Simulation summary

## CF3COOH/a-SiO2 with 4.1 surface Si-CH3 groups per nm², molecular adsorption, coverage 0.69 nm⁻²
ωB97M-V//r2SCAN+rVV10 results
remark: not checked against measurements; one small patch, and a learned potential made the glass
adsorption energy (negative if bound): -0.71 eV

## ZrCp2Me2 adsorbed on hydroxylated α-Al2O3(0001), with 15.3 bridging OH per nm², molecular adsorption, coverage 0.73 nm⁻²
r2SCAN+rVV10 results
remark: not checked against measurements
adsorption energy (negative if bound): -0.88 eV

## MoF6 on monoclinic HfO2(001) after fluorination to 7.6 bridging F per square nanometre, molecular adsorption, coverage 0.95 nm⁻²
r2SCAN+rVV10 results
remark: not checked against measurements; partly dissociated, with a bond stretched by over 18%; one of several forms of this termination; the surface is metastable, as it has a lower form; at best metastable, as a reacted form is lower in r2SCAN+rVV10
adsorption energy (negative if bound): -1.65 eV

## SiMe3(NMe2) adsorbed on bare Si(100), with buckled dimers (p(2×2)), molecular adsorption, coverage 0.85 nm⁻²
RPBE-D3//r2SCAN+rVV10 results
remark: the same calculation in r2SCAN+rVV10 missed its lab check
adsorption energy (negative if bound): -1.32 eV

## Cl adatom on clean Ru(0001), adsorbate density 0.99 nm^-2
rev-vdW-DF2 results
remark: the same calculation in r2SCAN+rVV10 missed its lab check
adsorption energy (negative if bound): -4.03 eV
adsorption energy (against half a free Cl2 molecule): -2.61 eV